Calculated properties

gaseous NbCl2, name: niobium dichloride | ωB97X-D3(BJ) | zero-point energy correction: 0.052 eV
gaseous Mo(CO)2(PMe3), name: dicarbonyl(trimethylphosphine)molybdenum | ωB97X-D3(BJ) | zero-point energy correction: 3.608 eV
gaseous MnI(CO)4⁻, doublet, anion of: tetracarbonyliodomanganese | ωB97X-D3(BJ) | zero-point energy correction: 0.938 eV
gaseous FeF2(CO)4⁻, doublet, rearranged, anion of: tetracarbonyldifluoroiron | ωB97X-D3(BJ) | zero-point energy correction: 1.012 eV